## Mn interface diffusion at the Cu(111) ∥ TaN(0001) CSL interface (WC-type TaN, N termination), matched at 4:3 surface cells, rotated by 30°, TaN strained by -0.6% and -0.6%
r2SCAN results
remark: this method missed its lab check; an idealized interface
ΔE_sub of Mn relative to the most stable Mn state there: 0.00 eV
relative stability of the Mn_Cu–V_Cu pair (energy above the most stable Mn state there): 0.30 eV